Computed values

r2SCAN+rVV10 predicts that CsCdGaBr₄ (P2₁/m, no. 11) has a splitting of the top two valence bands of 0.00 eV.

r2SCAN+rVV10 predicts that C₁₂H₁₁BrO₄S (P-1, no. 2) has a S 3p electron count per atom (filled states) of 2.8, a S 3p-band center vs. VBM (occupied states) of -4.95 eV, a Br 4p electron count per atom (filled states) of 5.1 and a Br 4p-band center vs. VBM (occupied states) of -2.49 eV.

r2SCAN+U gives NpAm2O6 (P-3m1) an Im ε_inter at ħω = 3 eV of 0.94 and an Im ε_inter at ħω = 5 eV of 4.0.

r²SCAN predicts that Cu2CdGeSe4 (Pc) has a stiffness coefficient c46 of -0.7 GPa.

r²SCAN gives KBiCu₂S₃ (P-1, no. 2) a stiffness coefficient c11 of 64.2 GPa, a stiffness coefficient c12 of 24.9 GPa, a stiffness coefficient c13 of 21.7 GPa, a stiffness coefficient c22 of 48.3 GPa, a stiffness coefficient c23 of 24.3 GPa and a stiffness coefficient c33 of 54.0 GPa.

r²SCAN predicts that Hf2CoNi6 (C2/m) has a magnitude of the Co spin magnetic moment with spin-orbit coupling of 1.44 μ_B and a total spin mag. moment incl. SO coupling of 2.28 μB per formula unit.

r²SCAN gives MgTi₆S₁₂ (C2/m, no. 12) a Fermi-level DOS projected onto Ti 3d orbitals (per eV per Ti atom) of 1.20 and a Fermi-level DOS projected onto S 3p orbitals (per eV per S atom) of 0.11.

r²SCAN predicts that ordered CoPdAs₀.₅P₀.₅ (P4mm, no. 99) has a resistivity × MFP, worst axis of 37.8 ×10⁻¹⁶ Ω m².

r2SCAN shifted to the HSE06 gap predicts that SrTiGeO5 (C2/c) has a refractive index (589 nm, nearly ⊥ bc plane) of 1.96, a refractive index nb at 589 nm of 1.98 and a 589 nm refractive index for polarization 3° off the c-axis of 2.16.

r²SCAN gives BaMg₄Pd (Pmma, no. 51) (remark: metallic, and in good metals electrons carry most of the heat) a K/G of 1.94, a longitudinal wave velocity of 3.90 km s⁻¹, a transverse wave speed cT of 2.15 km s⁻¹, an average acoustic velocity of 2.40 km s⁻¹, a ΘD of 239 K and a minimum lattice thermal conductivity of 0.51 W m⁻¹ K⁻¹.

r²SCAN gives ScTi₂Se₄ (C2/m, no. 12) an avg. spin mag. moment per Ti (own + induced) of 1.29 μ_B.

r²SCAN gives Rh₂ZnSn₄ (R-3m, no. 166) an unscreened plasma energy of the conduction electrons of 5.35 eV, a smallest principal Drude plasma energy ħω_p of 3.52 eV, a lowest plasmon energy of 14.68 eV, a −Re(ε)/Im(ε) at a wavelength of 633 nm of 0.18, a solar absorptance αs (opaque) of 38 % and a fraction of daylight transmitted by a 10-nm-thick film of 31 %.

r²SCAN predicts that AgPdF₃ (P2₁/m, no. 11) has a bulk elastic modulus of 43 GPa.

r²SCAN gives Sc₅TiCu₆ (Immm, no. 71) a hyperbolic bandwidth of 0.00 eV and an average interband ε₂ between 800 and 2500 nm of 31.

r2SCAN+rVV10 predicts that YPo (Fm-3m, no. 225) has an E_f of -1.14 eV/atom.

r²SCAN predicts that TiMo₃B₄ (Amm2, no. 38) has a CIE 1976 lightness of 78, a CIELAB a* of 0.00, a CIE 1976 b* coordinate of 5 and a CIELAB chroma of 5.